Within PBEsol, randomly placed F atoms on Ni sites in cubic NiAl (Pm-3m) (6.1 defects per 100 lattice sites, i.e. 12% of the Ni sublattice) (remark: many defects may have changed form on relaxing) is found to have a smallest nearest-neighbour separation between fluorine atoms of 2.21 Å, a d_min(F–Ni) of 2.34 Å, a d_min(F–Al) of 1.84 Å, a smallest nearest-neighbour separation between nickel atoms of 2.60 Å, a d_min(Ni–Al) of 2.32 Å and a smallest nearest-neighbour separation between aluminum atoms of 2.69 Å.